CGe₂Pb₂Sn (space group #156); rev-vdW-DF2; mean density of states in a window of roughly ±0.2 eV centred on EF 0.210 states/eV per atom
HfNTi (space group #65); PW91; mean density of states in a window of roughly ±0.2 eV centred on EF 0.464 states/eV per atom
AlPbTe (space group #166), keeping the GaPbTe lattice; LDA; mean density of states in a window of roughly ±0.2 eV centred on EF 0.549 states/eV per atom
CrTiNbN3 (space group P3m1); WC; mean density of states in a window of roughly ±0.2 eV centred on EF 0.400 states/eV per atom; spin polarization around the Fermi energy -8.36 %; maximum local spin moment 2.088 μ_B